Q: What does HSE06 ΔSCF on r²SCAN geometries give for an O(i) center in β-Ga2O3 (space group C2/m, monoclinic) (charge -2, atom: Ga with 5 O at 1.84 to 2.05 Å, 2.1 Å from the defect) (remark: such values missed their lab check, which had only other elements)?
A: The Ga 2p XPS chemical shift vs. the equivalent site in the defect-free crystal is -1.06 eV and the Ga 2p binding energy minus its site-averaged value in the defect-free lattice is -1.02 eV.

Q: What does HSE06 ΔSCF on r²SCAN geometries give for a Ga atom (neighbours O at 1.80, 1.83 and 1.90 Å; H at 1.58 Å; nearest metal In at 2.95 Å; 1.58 Å from the defect) at an O vacancy holding one H (charge +1; as H on metal; the missing O was bonded to 2 In and 1 Ga; nearest metals Ga at 1.9 Å, In at 2.1 Å, In at 2.5 Å, Ga at 3.5 Å and In at 3.5 Å) in a-InGaZnO4 cooled at a rate of 270 × 10¹² K/s (remark: not checked against measurements; a learned potential made the glass; without the cell's charged background, about 0.2 eV higher per unit of positive charge)?
A: The ΔEB(Ga 2p) with respect to the pristine-film Ga average is 0.09 eV.

Task: estimate the LAK ΔSCF on r²SCAN geometries result for a Ga atom (neighbours O at 1.77, 1.83, 1.87 and 1.91 Å; nearest metal In at 2.65 Å; 2.71 Å from the defect) at an O vacancy (charge +2; the missing O was bonded to 2 In and 2 Ga; nearest metals Ga at 2.2 Å, In at 2.6 Å, In at 2.7 Å, Ga at 2.7 Å and Ga at 3.4 Å) in amorphous In-Ga mixed oxide with a molar In-to-Ga ratio of 2:1 (remark: not checked against measurements; a learned potential made the glass; without the cell's charged background, about 0.2 eV higher per unit of positive charge).
Answer: ΔEB(Ga 2p) with respect to the pristine-film Ga average 0.25 eV

Task: estimate the HSE06 ΔSCF on r²SCAN geometries result for a S(As) center in CuAu-type In0.5Ga0.5As (In and Ga in alternate (001) planes (the real alloy is mostly random), charge +1, atom: Ga with 3 As at 2.46 Å and 1 S at 2.52 Å, 2.5 Å from the defect) (remark: such values missed their lab check, which had only other elements; one k-point can split like atoms by about 0.3 eV).
Answer: ΔBE(Ga 2p) vs. defect-free bulk 0.59 eV

Task: estimate the r²SCAN ΔSCF result for a Ga atom (with a share of the trapped electrons; neighbours O at 1.84, 1.86 and 1.90 Å; nearest metal Zn at 2.55 Å; 1.73 Å from the defect) at an O vacancy (charge 0; the missing O was bonded to 1 In, 1 Ga and 2 Zn; nearest metals Ga at 1.7 Å, Zn at 1.7 Å, In at 1.8 Å, Zn at 2.3 Å and In at 3.4 Å) in non-crystalline In–Ga–Zn oxide with [In]:[Ga]:[Zn] = 1:1:2 (remark: not checked against measurements; a learned potential made the glass).
Answer: ΔEB(Ga 2p) with respect to the pristine-film Ga average -0.59 eV

Q: What does LAK ΔSCF on r²SCAN geometries give for a Ga atom (with a share of the trapped electrons; neighbours O at 1.89, 1.97 and 1.99 Å; nearest metal Zn at 2.37 Å; 2.51 Å from the defect) at interstitial H (charge -1; as a hydroxyl; nearest metals Ga at 2.4 Å, Ga at 2.4 Å, Ga at 2.4 Å, Ga at 2.5 Å and Ga at 2.8 Å) in non-crystalline In–Ga–Zn oxide with [In]:[Ga]:[Zn] = 1:4:1 (remark: not checked against measurements; a learned potential made the glass; it may ionize in a larger cell; metals trap two of the electrons, and in HSE06 such forms are almost never as stable as charge +1; without the cell's charged background, about 0.2 eV higher per unit of positive charge)?
A: The ΔEB(Ga 2p) with respect to the pristine-film Ga average is -0.85 eV.

Task: estimate the r²SCAN ΔSCF result for a Ga atom (neighbours O at 1.83, 1.84, 1.84 and 1.89 Å; nearest metal Zn at 2.96 Å) in amorphous Ga-Zn oxide (Ga:Zn = 1:5) (defect-free, quenched sample 2) (remark: not checked against measurements; a learned potential made the glass).
Answer: ΔEB(Ga 2p) with respect to the pristine-film Ga average -0.19 eV

Q: What does r²SCAN ΔSCF on HSE06 geometries give for a Ga atom (bonded to 1 N at 1.89 Å and 4 O at 1.91 to 2.15 Å; bonded to the added N; 1.0 Å into the amorphous InGaZnO4 from the interface) at an O vacancy with added N (charge -1; 0.1 Å into the amorphous InGaZnO4 from the interface) in a stack of a-Al2O3 on a-InGaZnO4 (remark: atoms' shifts narrowly missed their lab check; one small model of the interface; includes a wider rearrangement of the stack)?
A: The Ga 2p core-electron binding energy shift (ΔCEBE), zeroed at the interior average of the amorphous InGaZnO4 film without the defect is -0.34 eV.

Task: estimate the HSE06 ΔSCF on r²SCAN geometries result for a Ga atom (with a share of the trapped electrons; neighbours O at 1.91, 1.95, 1.95 and 2.03 Å; nearest metal Ga at 2.77 Å; 1.9 Å from the defect) at an O vacancy (charge 0; the missing O was bonded to 2 In and 2 Ga; nearest metals Ga at 1.5 Å, Ga at 1.9 Å, In at 2.4 Å, In at 2.5 Å and Zn at 3.5 Å) in amorphous In-Ga-Zn oxide (In:Ga:Zn = 4:2:3) (remark: not checked against measurements; a learned potential made the glass; it may ionize in a larger cell).
Answer: ΔEB(Ga 2p) with respect to the pristine-film Ga average -0.41 eV

Q: What does HSE06 ΔSCF on r²SCAN geometries give for Ge on Ga's site next to a vacancy of N in wurtzite GaN (space group P63mc) (charge 0, atom: Ga with 3 N at 1.96 to 1.98 Å, 1.8 Å from the defect) (remark: such values missed their lab check, which had only other elements)?
A: The ΔBE(Ga 2p) vs. defect-free bulk is -0.13 eV.

Task: estimate the HSE06 ΔSCF result for a Ga atom (bonded to 4 N at 1.95 Å; 5.9 Å into the GaN from the interface at the Ga face (0001) of GaN) in a stack of SiO2 on the polar faces of GaN (remark: atoms' shifts narrowly missed their lab check; one small model of the interface).
Answer: Ga 2p core-level shift with respect to the mean binding energy in the GaN interior 0.00 eV

Task: estimate the r²SCAN ΔSCF result for a Ga atom (neighbours O at 1.80, 1.81, 1.93 and 1.99 Å; nearest metal Zn at 2.96 Å; 2.63 Å from the defect) at interstitial H (charge +1; as a hydroxyl; nearest metals In at 2.6 Å, Ga at 2.6 Å, In at 2.7 Å, Ga at 2.7 Å and Ga at 3.0 Å) in amorphous In-Ga-Zn oxide (In:Ga:Zn = 2:2:1) (remark: not checked against measurements; a learned potential made the glass; without the cell's charged background, about 0.2 eV higher per unit of positive charge).
Answer: ΔEB(Ga 2p) with respect to the pristine-film Ga average 0.94 eV

Task: estimate the r²SCAN ΔSCF result for a Ga atom (with a share of the trapped electrons; neighbours O at 1.88, 1.97, 1.98 and 1.99 Å; nearest metal Ga at 2.72 Å; 1.74 Å from the defect) at an O vacancy (charge 0; the missing O was bonded to 1 In and 2 Ga; nearest metals Ga at 1.6 Å, Ga at 1.7 Å, In at 2.2 Å, In at 3.3 Å and Ga at 3.5 Å) in amorphous In-Ga mixed oxide with a molar In-to-Ga ratio of 1:2 (remark: not checked against measurements; a learned potential made the glass).
Answer: ΔEB(Ga 2p) with respect to the pristine-film Ga average -0.21 eV

Q: What does HSE06 ΔSCF on r²SCAN geometries give for a Ga atom (neighbours O at 1.79, 1.88 and 2.00 Å; H at 1.53 Å; nearest metal Ga at 3.01 Å; 1.53 Å from the defect) at an O vacancy holding one H (charge +1; as H on metal; the missing O was bonded to 3 Ga; nearest metals Ga at 2.0 Å, Ga at 2.2 Å, Ga at 2.7 Å, Ga at 3.0 Å and Ga at 3.3 Å) in amorphous In-Ga mixed oxide with a molar In-to-Ga ratio of 1:5 (remark: not checked against measurements; a learned potential made the glass; includes a lasting rearrangement of the glass; without the cell's charged background, about 0.2 eV higher per unit of positive charge)?
A: The ΔEB(Ga 2p) with respect to the pristine-film Ga average is -0.33 eV.

Q: What does HSE06 ΔSCF on r²SCAN geometries give for a nearest-neighbor O(As)–N(As) pair in GaAs (charge +1, atom: Ga with 1 N at 1.97 Å and 2 As at 2.45 Å, 2.0 Å from the defect) (remark: such values missed their lab check, which had only other elements; one k-point can split like atoms by about 0.3 eV)?
A: The ΔBE(Ga 2p) vs. defect-free bulk is 1.17 eV.

Task: estimate the r²SCAN ΔSCF result for the nearest metal to an H on metal at interstitial H (charge -1) in non-crystalline In–Ga–Zn oxide with [In]:[Ga]:[Zn] = 3:1:2 (remark: not checked against measurements; a learned potential made the glass; without the cell's charged background, about 0.2 eV higher per unit of positive charge; some sites aren't minima in HSE06; some sites include a lasting rearrangement of the glass; most sites probably have a lower form).
Answer: mean shift in Ga 2p core-electron binding energy (ΔCEBE) across 4 sites where the atom is gallium, measured from that element's average in the defect-free film -0.08 eV, Ga 2p BE shift vs. the defect-free film's Ga mean (lowest of 4 Ga sites) -0.31 eV, Ga 2p core-level binding energy shift relative to the Ga average in the defect-free film (maximum over 4 sites where the atom is Ga) 0.20 eV, mean shift in Zn 2p core-electron binding energy (ΔCEBE) across 10 sites where the atom is zinc, measured from that element's average in the defect-free film 0.03 eV, Zn 2p BE shift vs. the defect-free film's Zn mean (lowest of 10 Zn sites) -0.36 eV and Zn 2p core-level binding energy shift relative to the Zn average in the defect-free film (maximum over 10 sites where the atom is Zn) 0.53 eV

Q: What does HSE06 ΔSCF give for a Ga atom (bonded to 4 N at 1.95 to 1.97 Å; 3.4 Å from the defect's centre; 6.1 Å into the Al0.25Ga0.75N from the interface at the N face (000-1) of GaN) at interstitial H (charge +1; 4.9 Å into the Al0.25Ga0.75N from the interface at the N face (000-1) of GaN) in a stack of pseudomorphic Al0.25Ga0.75N on GaN(0001) (remark: atoms' shifts narrowly missed their lab check; one small model of the interface; the alloy is an ordered stand-in)?
A: The XPS binding-energy shift of Ga 2p from the same atom's defect-free value is 0.38 eV.

Q: What does HSE06 ΔSCF give for a Ga atom (bonded to 4 O at 1.83 to 1.89 Å; 0.5 Å into the amorphous InGaZn4O7 from the interface) in a stack of a-HfO2 on a-InGaZn4O7 (remark: atoms' shifts narrowly missed their lab check; one small model of the interface)?
A: The Ga 2p core-level shift with respect to the mean binding energy in the a-InGaZn4O7 interior is -0.24 eV.

Q: What does r²SCAN ΔSCF give for a Ga atom (neighbours O at 1.86, 1.93, 1.96 and 2.06 Å; H at 1.76 and 2.15 Å; nearest metal Zn at 2.86 Å; 1.76 Å from the defect) at an O vacancy holding two H (charge 0; as two H on metals; the missing O was bonded to 2 In and 1 Ga; nearest metals In at 1.8 Å, Ga at 1.8 Å, In at 2.3 Å, Ga at 3.1 Å and Ga at 3.2 Å) in amorphous In-Ga-Zn oxide (In:Ga:Zn = 1:3:2) (remark: not checked against measurements; a learned potential made the glass)?
A: The ΔEB(Ga 2p) with respect to the pristine-film Ga average is 0.46 eV.

Task: estimate the LAK ΔSCF on r²SCAN geometries result for a Ga atom (neighbours O at 1.82, 1.86 and 1.88 Å; H at 1.57 Å; nearest metal Zn at 3.04 Å; 1.57 Å from the defect) at interstitial H (charge -1; as H on metal; nearest metals Ga at 1.6 Å, Ga at 2.2 Å, Ga at 3.0 Å, Zn at 3.1 Å and Zn at 3.3 Å) in amorphous Ga-Zn oxide (Ga:Zn = 1:1) (remark: not checked against measurements; a learned potential made the glass; usually not the lowest form at this charge; without the cell's charged background, about 0.2 eV higher per unit of positive charge).
Answer: ΔEB(Ga 2p) with respect to the pristine-film Ga average -0.26 eV

Task: estimate the HSE06 ΔSCF on r²SCAN geometries result for a Ga atom (neighbours O at 1.86, 1.86 and 1.87 Å; H at 1.59 Å; nearest metal In at 3.06 Å; 1.59 Å from the defect) at an O vacancy holding one H (charge -1; as H on metal; the missing O was bonded to 1 In, 1 Ga and 1 Zn; nearest metals Ga at 1.6 Å, In at 2.2 Å, Zn at 2.9 Å, In at 3.3 Å and In at 3.5 Å) in non-crystalline In–Ga–Zn oxide with [In]:[Ga]:[Zn] = 5:1:6 (remark: not checked against measurements; a learned potential made the glass; it may ionize in a larger cell; metals trap two of the electrons, and in HSE06 such forms are almost never as stable as charge +1; without the cell's charged background, about 0.2 eV higher per unit of positive charge).
Answer: ΔEB(Ga 2p) with respect to the pristine-film Ga average 0.05 eV

Task: estimate the HSE06 ΔSCF on r²SCAN geometries result for a nearest-neighbor H(i)–Ga(Sn) pair in rutile SnO2 (charge 0, atom: Ga with 6 O at 1.89 to 2.24 Å, part of the defect) (remark: such values missed their lab check, which had only other elements).
Answer: Ga 2p core-level shift with respect to Ga_Sn in the -1 charge state 0.55 eV

Task: estimate the r²SCAN ΔSCF result for a Ga atom (neighbours O at 1.84, 2.00, 2.03 and 2.10 Å; H at 1.61 Å; nearest metal In at 3.08 Å; 1.61 Å from the defect) at an O vacancy holding one H (charge +1; as H on metal; the missing O was bonded to 1 In and 2 Ga; nearest metals Ga at 1.8 Å, In at 2.2 Å, Ga at 2.9 Å, Ga at 3.4 Å and Ga at 3.6 Å) in amorphous In-Ga-Zn oxide (In:Ga:Zn = 2:3:1) (remark: not checked against measurements; a learned potential made the glass; includes a lasting rearrangement of the glass; without the cell's charged background, about 0.2 eV higher per unit of positive charge).
Answer: ΔEB(Ga 2p) with respect to the pristine-film Ga average 0.28 eV

Task: estimate the HSE06 ΔSCF on r²SCAN geometries result for a Ga atom (with a share of the trapped electrons; neighbours O at 1.86, 1.89 and 1.91 Å; nearest metal Ga at 2.50 Å; 1.34 Å from the defect) at an O vacancy (charge 0; the missing O was bonded to 2 Ga and 1 Zn; nearest metals Ga at 1.3 Å, Ga at 1.7 Å, Zn at 2.3 Å, Ga at 3.1 Å and Zn at 3.1 Å) in non-crystalline In–Ga–Zn oxide with [In]:[Ga]:[Zn] = 1:3:6 (remark: not checked against measurements; a learned potential made the glass).
Answer: ΔEB(Ga 2p) with respect to the pristine-film Ga average -0.37 eV

Q: What does r²SCAN ΔSCF give for a Ga atom (with a share of the trapped electrons; neighbours O at 1.94, 1.97, 1.97 and 2.09 Å; nearest metal Ga at 2.41 Å; 2.52 Å from the defect) at interstitial H (charge -1; as a hydroxyl; nearest metals Ga at 2.5 Å, Ga at 2.5 Å, Zn at 2.9 Å, Ga at 3.0 Å and Ga at 3.2 Å) in amorphous Ga-Zn mixed oxide with a molar Ga-to-Zn ratio of 2:1 (remark: not checked against measurements; a learned potential made the glass; metals trap two of the electrons, and in HSE06 such forms are almost never as stable as charge +1; includes a lasting rearrangement of the glass; without the cell's charged background, about 0.2 eV higher per unit of positive charge)?
A: The ΔEB(Ga 2p) with respect to the pristine-film Ga average is -0.42 eV.

Q: What does PBEsol ΔSCF on r²SCAN geometries give for a nearest-neighbor Sb(Si)–Ga(Si) pair in zinc-blende Si0.5Ge0.5 (an ordered alloy, charge 0, atom: Ga with 4 Ge at 2.41 to 2.42 Å, part of the defect) (remark: such values missed their lab check, which had only other elements; one k-point can split like atoms by about 0.3 eV)?
A: The Ga 2p core-level shift with respect to Ga_Si in the -1 charge state is 0.28 eV.

Task: estimate the r²SCAN ΔSCF result for a Ga atom (with a share of the trapped electrons; neighbours O at 1.84, 1.90 and 1.92 Å; nearest metal In at 2.67 Å; 1.55 Å from the defect) at an O vacancy holding one H (charge -1; as H on metal; the missing O was bonded to 2 In and 1 Ga; nearest metals Ga at 1.6 Å, In at 1.9 Å, In at 2.3 Å, In at 3.2 Å and Zn at 3.3 Å) in non-crystalline In–Ga–Zn oxide with [In]:[Ga]:[Zn] = 1:2:1 (remark: not checked against measurements; a learned potential made the glass; metals trap two of the electrons, and in HSE06 such forms are almost never as stable as charge +1; without the cell's charged background, about 0.2 eV higher per unit of positive charge).
Answer: ΔEB(Ga 2p) with respect to the pristine-film Ga average -0.34 eV

Q: What does r²SCAN ΔSCF give for a Ga atom (with a share of the trapped electrons; neighbours O at 1.86, 1.93 and 1.95 Å; nearest metal In at 2.69 Å; 2.95 Å from the defect) at interstitial H (charge -1; as a hydroxyl; nearest metals In at 2.4 Å, In at 2.5 Å, In at 2.9 Å, Ga at 2.9 Å and Ga at 3.3 Å) in non-crystalline In–Ga–Zn oxide with [In]:[Ga]:[Zn] = 3:1:1 (remark: not checked against measurements; a learned potential made the glass; metals trap two of the electrons, and in HSE06 such forms are almost never as stable as charge +1; without the cell's charged background, about 0.2 eV higher per unit of positive charge)?
A: The ΔEB(Ga 2p) with respect to the pristine-film Ga average is -0.22 eV.

Task: estimate the LAK ΔSCF on r²SCAN geometries result for the nearest metal to an H on metal at an O vacancy holding two H (charge +2) in amorphous In-Ga mixed oxide with a molar In-to-Ga ratio of 1:1 (remark: not checked against measurements; a learned potential made the glass; without the cell's charged background, about 0.2 eV higher per unit of positive charge; some sites aren't minima in HSE06).
Answer: mean shift in Ga 2p core-electron binding energy (ΔCEBE) across 4 sites where the atom is gallium, measured from that element's average in the defect-free film 0.32 eV, Ga 2p BE shift vs. the defect-free film's Ga mean (lowest of 4 Ga sites) 0.11 eV and Ga 2p core-level binding energy shift relative to the Ga average in the defect-free film (maximum over 4 sites where the atom is Ga) 0.77 eV

Task: estimate the PBEsol ΔSCF on r²SCAN geometries result for a nearest-neighbor N(O)–Ga(Zn) pair in ZnO (charge 0, atom: Ga with 1 N at 1.84 Å and 3 O at 1.90 to 1.91 Å, part of the defect) (remark: such values missed their lab check, which had only other elements).
Answer: Ga 2p core-level shift with respect to Ga_Zn in the +1 charge state -0.99 eV

Task: estimate the PBEsol ΔSCF on HSE06 geometries result for a Ga atom (bonded to 3 O at 1.79 to 1.85 Å and 1 F at 1.90 Å; bonded to the added F; 2.7 Å into the amorphous InGaZnO4 from the interface) at an O vacancy with added F (charge +1; 1.3 Å into the amorphous InGaZnO4 from the interface) in a stack of a-SiO2 on a-InGaZnO4 (remark: atoms' shifts narrowly missed their lab check; one small model of the interface; includes a wider rearrangement of the stack).
Answer: Ga 2p core-electron binding energy shift (ΔCEBE), zeroed at the interior average of the amorphous InGaZnO4 film without the defect 0.48 eV, Ga 2p initial-state shift with respect to the average binding energy in the interior of the amorphous InGaZnO4 without the defect 0.34 eV and screening contribution to the Ga 2p binding-energy shift with respect to the average inside the a-InGaZnO4 without the defect 0.14 eV

Task: estimate the r²SCAN ΔSCF on HSE06 geometries result for a Ga atom (bonded to 4 O at 1.83 to 1.95 Å; 2.5 Å from the defect's centre; 5.1 Å into the amorphous InGa3Zn2O8 from the interface) at an O vacancy (charge 0; 4.1 Å into the amorphous InGa3Zn2O8 from the interface) in a stack of a-HfO2 on a-InGa3Zn2O8 (remark: atoms' shifts narrowly missed their lab check; one small model of the interface; includes a wider rearrangement of the stack).
Answer: Ga 2p core-electron binding energy shift (ΔCEBE), zeroed at the interior average of the amorphous InGa3Zn2O8 film without the defect 0.24 eV